With r²SCAN, we obtain for rhombohedral Al3Co4Ti [#166] a root-mean-square Fermi velocity of 4.21 10⁵ m/s, a plasma frequency along a of 3.58 eV, a plasma frequency along b of 3.58 eV and a plasma frequency along c of 3.17 eV.
Calculations on Cr3S4-type FeTi2S4 [C2/m] with r²SCAN, for the best-conducting or the mean polarisation (remark: above a zero of ε1 at 0.62 eV that is too damped to count) yield an energy of the lowest plasmon for the best-conducting or the mean polarisation of 20.89 eV.
With r²SCAN+rVV10, we obtain for orthorhombic Hf3Zn5 [#65] a bulk modulus of 121 GPa.
Calculations on tetragonal ordered ZnSn0.5Si0.5As2 [#82] with r²SCANh yield a static permittivity of 13.0.
Calculations on rhombohedral C3OTi4 [#166] with r²SCAN with the coupling to phonons yield a Sommerfeld coefficient γ in r2SCAN, with any correction for spin-orbit coupling of 11.04 mJ/(mol K²).
Calculations on AcOBr [P4/nmm] with G0W0 from r²SCAN (with r²SCAN's spin-orbit coupling added) yield a calculated excess of the least direct gap over the band gap by G0W0 with spin-orbit coupling of 0.00 eV.
Calculations on orthorhombic NiSi2Sm3 [#62] with r²SCAN, for the best-conducting or the mean polarisation (remark: above a zero of ε1 at 0.34 eV that is too damped to count) yield an energy of the lowest plasmon for the best-conducting or the mean polarisation of 14.27 eV.
With DD-r²SCANH with spin-orbit coupling, we obtain for monoclinic Mg2N3Nb [#12] a calculated band gap of 1.89 eV.
With HSE, we obtain for monoclinic GaInO5Sn [#10] a net moment of 0.00 μB/atom.
Calculations on orthorhombic Be2CdSe3 [#36] (temperature: 600, bands: hse06, carriers: holes, doping: 19) with perturbation theory (r²SCAN) yield an electronic permittivity, as AMSET was given it of 6.0.
Calculations on tetragonal BaGeLi2S4 [#121] with HSE yield a calculated least direct gap of 3.25 eV, a calculated band gap with spin-orbit coupling of 3.25 eV, a density of 3.25 g/cm³ and an energy above competing phases of -23 meV/atom. When it is measured, the band gap is 3.66 eV (tetragonal) and the density is 3.303 g/cm³ (tetragonal, X-ray density).
With r²SCAN+U, we obtain for triclinic Cs4FeO3 [#2] a calculated band gap of 1.94 eV.
With r²SCAN, we obtain for the orthorhombic B4GdTa(211) surface [#55] a surface energy of 2.27 J/m2.
With r²SCAN+rVV10, we obtain for the cubic LiS4Zr2(310) surface [#227] a work function of 4.42 eV.
Calculations on the (20-1) surface of MnIr5 [P2/m] with r²SCAN+rVV10 yield a work function of 5.41 eV.
Calculations on monoclinic BiInS3 [#11] with Boltzmann equation in r²SCAN+rVV10 yield a share of the lattice thermal conductivity that is tunnelling between modes at 300 K by the Boltzmann equation in r2SCAN of 13.79 %, a ratio of the lattice thermal conductivity in r2SCAN with dispersion forces at 300 K in the best direction to that in the worst of 2.32, a lattice thermal conductivity in r2SCAN with dispersion forces at 300 K in the worst direction of 1.02 W/(m K), a mean width of the phonons, as a share of their frequency, in r2SCAN with dispersion forces at 300 K of 4.0 % and a mean lattice thermal conductivity at 300 K by the Boltzmann equation in r2SCAN of 1.74 W/(m K).
Calculations on monoclinic Al2Ba3P4 [#15] with r²SCAN yield a bulk modulus of 47 GPa.
With the Boltzmann equation for a metal (on r²SCAN's electron-phonon coupling, with PBEsol's spin-orbit correction), we obtain for FeB-type HfSi [Pnma] a mean free path of electrons at 300 K in r2SCAN, with any correction for spin-orbit coupling of 18.2 nm, a phonon-limited resistivity at 300 K in r2SCAN, with any correction for spin-orbit coupling of 24.23 μΩ cm, a resistivity at 300 K of a square wire 8 nm wide in r2SCAN, with any correction for spin-orbit coupling of 63.6 μΩ cm, a Drude lifetime of the electrons at 300 K of 35.0 fs, a ratio of the highest to the lowest resistivity by direction in r2SCAN, with any correction for spin-orbit coupling of 1.28 and a phonon-limited resistivity at 300 K along the best direction in r2SCAN, with any correction for spin-orbit coupling of 21.61 μΩ cm.
Calculations on the orthorhombic HfIrZn(041) surface [#63] with r²SCAN yield a work function of 3.63 eV.
With r²SCAN, we obtain for rhombohedral O5Sc2Zn2 [#160] a lattice thermal conductivity along a at 300 K by the Boltzmann equation in r2SCAN of 11.92 W/(m K), a lattice thermal conductivity along b at 300 K by the Boltzmann equation in r2SCAN of 11.92 W/(m K), a lattice thermal conductivity along c at 300 K by the Boltzmann equation in r2SCAN of 8.14 W/(m K), a free path beyond which half of the heat is carried at 300 K by the Boltzmann equation in r2SCAN of 31.4 nm, a mean lattice thermal conductivity with one isotope of each element at 300 K by the Boltzmann equation in r2SCAN of 10.84 W/(m K) and a share of the heat-carrying phonons' scattering that is by four-phonon collisions at 300 K by the Boltzmann equation in r2SCAN of 8.3 %.
Calculations on hexagonal CdS with r²SCAN, without spin-orbit coupling, over all directions yield a mean electron mass of 0.17 m_e. Measurements on CdS (P63mc) find an electron mass of 0.21 m_e (wurtzite, 300 K).
Calculations on rhombohedral BiNaO6Pb2 [#146] with r²SCAN yield an energy of formation of -1.19 eV/atom.
Calculations on the tetragonal Be2CaN2(001) surface [#140] with r²SCAN+rVV10 yield a surface energy of 1.27 J/m2.
Calculations on spinel Co2S4Zn with r²SCAN yield a density of 4.70 g/cm³, an energy above competing phases of 5 meV/atom and a cohesive energy of 3.89 eV/atom.